DFT results

When ordered MgGa1.5Al0.5O4 (Imm2) is calculated with DFT (LDA), the lattice constant a is 5.735 Å, the lattice constant b is 5.825 Å and the lattice constant c is 8.130 Å.